DFT results

TlCuInF6 (Imma); DFT (r2SCAN); magnetic moment 0.00 μB per atom
NaAlNpO5 (C2/c); r2SCAN+U; magnetic moment 0.00 μB per atom
C8H20Cl4MoO2 (P21/c); r2SCAN+rVV10; magnetic moment 0.06 μB per atom
Ca2Ni15Zn2 (R-3m); DFT (r2SCAN); magnetic moment 0.37 μB per atom
Sr3LaTi2O8 (P1); r2SCAN+U; magnetic moment 0.00 μB per atom
Ra2CrH6 (Fm-3m); DFT (r2SCAN); magnetic moment 0.34 μB per atom
Fe5As (C2/m); DFT (r2SCAN); magnetic moment 2.25 μB per atom
Na4Mn3CrS8 (C2/m); DFT (r2SCAN); magnetic moment 0.06 μB per atom
Ba2AlGe (Amm2); DFT (r2SCAN); magnetic moment 0.19 μB per atom
Ba2SrNpS6 (P21/c); r2SCAN+rVV10; magnetic moment 0.00 μB per atom
MnPO4 (C2/c); r2SCAN+U; magnetic moment 0.00 μB per atom
CaCoRhAs2 (I-4m2); DFT (r2SCAN); magnetic moment 0.00 μB per atom
CsKAuF6 (Cm); DFT (r2SCAN); magnetic moment 0.00 μB per atom
Eu2H2IBr (P4mm); r2SCAN+rVV10; magnetic moment 2.33 μB per atom
Sc9In3O2 (P-3m1); DFT (r2SCAN); magnetic moment 0.27 μB per atom
AgBi2PuO8 (C2/m); DFT (r2SCAN); magnetic moment 0.00 μB per atom
Mn3Rh (Immm); DFT (r2SCAN); magnetic moment 0.00 μB per atom
Ni4Pd5Cu (P4/mmm); DFT (r2SCAN); magnetic moment 0.51 μB per atom
NaAgOsCl6 (P-31c); DFT (r2SCAN); magnetic moment 0.00 μB per atom
AgMnSe2 (P-3m1); DFT (r2SCAN); magnetic moment 1.00 μB per atom
CaFe2O2(AsO4)2 (C2/m); r2SCAN+U; magnetic moment 0.00 μB per atom
V2CoIr5 (Pbam); DFT (r2SCAN); magnetic moment 0.00 μB per atom
Cs2RbFeCl6 (Fm-3m); r2SCAN+U+rVV10; magnetic moment 0.00 μB per atom
Cs2SrFeBr6 (C2/m); r2SCAN+U+rVV10; magnetic moment 0.00 μB per atom
AcCoRhO6 (P312); r2SCAN+U; magnetic moment 0.00 μB per atom
Hg2CoBr6 (C2/c); r2SCAN+U+rVV10; magnetic moment 0.00 μB per atom
Ba2CaAu (P4mm); DFT (r2SCAN); magnetic moment 0.00 μB per atom
Fe2Rh3Si (Cmmm); DFT (r2SCAN); magnetic moment 1.36 μB per atom
RbPdCr2O8 (P-3); DFT (r2SCAN); magnetic moment 0.00 μB per atom
LiBaNpF8 (I-4); DFT (r2SCAN); magnetic moment 0.18 μB per atom
Ni3PdPt (C2/m); DFT (r2SCAN); magnetic moment 0.62 μB per atom
USiO4 (I41/amd); r2SCAN+U; magnetic moment 0.00 μB per atom